When an O atom (neighbours Zn at 1.89 Å (which has 4 O), Zn at 1.94 Å (4 O), Zn at 2.12 Å (5 O), In at 2.14 Å (5 O)) in non-crystalline InGaZnO4 formed by cooling at 270 kelvin per picosecond (defect-free, quenched sample 4) is calculated with LAK ΔSCF on r²SCAN geometries (remark: not checked against measurements; a learned potential made the glass), the O 1s core-level binding energy shift relative to the O average in the defect-free film is -0.41 eV.